hydroxylated monoclinic HfO2(-111), with 2.3 terminal OH and 2.3 bridging OH per nm², surface Hf atom (bonded to 6 O, and to N of the adsorbate; 1.6 Å below the adsorbate-free surface's top heavy atom) beside intact adsorbed pyridine, coverage 0.76 per nm² by HSE06 ΔSCF on r2SCAN+rVV10 geometries (remark: its lab check passed, but had no case like this; its calibration, in a metal, may not carry over; less sure for a transition metal in a compound) -> core-level Hf 4f7/2 binding energy (from the vacuum level of the adsorbate-free surface, calibrated to one measured line) 21.53 eV